{"formula": "MgSe₂TeZn₂", "sg": "#4", "case": "neutral Te vacancy, calculated in a cell of 24 atoms", "xc": "DFT (r2SCAN)", "mean outward shift of the defect site's first shell of neighbours [Å]": -0.086, "largest shift of a host atom [Å]": 1.175}
{"formula": "Ba₂GaPd₄Zn₃", "sg": "#115", "case": "neutral Zn-on-Pd antisite defect (site 3 of 3), calculated in a cell of 30 atoms", "xc": "DFT (r2SCAN)", "mean outward shift of the defect site's first shell of neighbours [Å]": 0.048, "largest shift of a host atom [Å]": 0.157}
{"formula": "SbSnTe₃", "sg": "#2", "case": "neutral Sb-on-Sn antisite defect, calculated in a cell of 30 atoms", "xc": "r2SCAN+rVV10", "mean outward shift of the defect site's first shell of neighbours [Å]": 0.001, "largest shift of a host atom [Å]": 0.026}
{"formula": "Cd₂HgTe₃", "sg": "#8", "case": "neutral Cd vacancy (site 2 of 4), calculated in a cell of 36 atoms", "xc": "DFT (r2SCAN)", "mean outward shift of the defect site's first shell of neighbours [Å]": -0.227, "largest shift of a host atom [Å]": 0.277}
{"formula": "Y5Bi4Te", "sg": "I4/m", "case": "neutral Bi vacancy, 30-atom cell", "xc": "DFT (r2SCAN)", "mean outward shift of the defect site's first shell of neighbours [Å]": 0.015, "largest shift of a host atom [Å]": 0.039}
{"formula": "Ga₃Pt₄SbSr₂", "sg": "#115", "case": "neutral Sb-on-Ga antisite defect (4-fold site), calculated in a cell of 30 atoms", "xc": "DFT (r2SCAN)", "mean outward shift of the defect site's first shell of neighbours [Å]": 0.093, "largest shift of a host atom [Å]": 0.101}
{"formula": "AuGaSe2", "sg": "P42/m", "case": "neutral Ga vacancy, 32-atom cell", "xc": "DFT (r2SCAN)", "mean outward shift of the defect site's first shell of neighbours [Å]": -0.100, "largest shift of a host atom [Å]": 1.044}
{"formula": "tetragonal BiOCl", "sg": "P4/nmm", "case": "neutral Cl vacancy, 24-atom cell", "xc": "r2SCAN+D3(BJ)", "mean outward shift of the defect site's first shell of neighbours [Å]": -0.014, "largest shift of a host atom [Å]": 0.075}
{"formula": "AcN₄PZn₂", "sg": "#121", "case": "neutral Ac vacancy, calculated in a cell of 32 atoms", "xc": "DFT (r2SCAN)", "mean outward shift of the defect site's first shell of neighbours [Å]": -0.026, "largest shift of a host atom [Å]": 0.317}
{"formula": "Ge6S3SeTe2", "sg": "P1", "case": "neutral S vacancy (5-fold site), 24-atom cell", "xc": "DFT-PBEsol", "mean outward shift of the defect site's first shell of neighbours [Å]": -0.371, "largest shift of a host atom [Å]": 1.910}
{"formula": "V2FeIr9", "sg": "P4/mmm", "case": "neutral Fe-on-V antisite, 48-atom cell", "xc": "DFT-PBEsol", "remark": "not the ground state", "mean outward shift of the defect site's first shell of neighbours [Å]": 0.006, "largest shift of a host atom [Å]": 0.021}
{"formula": "AlCNb", "sg": "#129", "case": "neutral Al vacancy, calculated in a cell of 48 atoms", "xc": "DFT (r2SCAN)", "mean outward shift of the defect site's first shell of neighbours [Å]": -0.015, "largest shift of a host atom [Å]": 0.164}
{"formula": "Ge₂Si₅Sn₅", "sg": "#156", "case": "neutral Si vacancy (site 3 of 5), calculated in a cell of 36 atoms", "xc": "DFT (r2SCAN)", "mean outward shift of the defect site's first shell of neighbours [Å]": -0.403, "largest shift of a host atom [Å]": 0.469}
{"formula": "Au₃CuIn₂Sn₃", "sg": "#156", "case": "neutral In vacancy (4-fold site), calculated in a cell of 36 atoms", "xc": "DFT (r2SCAN)", "mean outward shift of the defect site's first shell of neighbours [Å]": 0.012, "largest shift of a host atom [Å]": 0.146}
{"formula": "AuCu₄", "sg": "#12", "case": "neutral Au-on-Cu antisite defect, calculated in a cell of 30 atoms", "xc": "DFT (r2SCAN)", "mean outward shift of the defect site's first shell of neighbours [Å]": 0.054, "largest shift of a host atom [Å]": 0.097}
{"formula": "La6RhP2S3", "sg": "C2/m", "case": "neutral La vacancy (next to 2 P, 1 Rh and 3 S), 36-atom cell", "xc": "DFT (r2SCAN)", "mean outward shift of the defect site's first shell of neighbours [Å]": 0.092, "largest shift of a host atom [Å]": 0.138}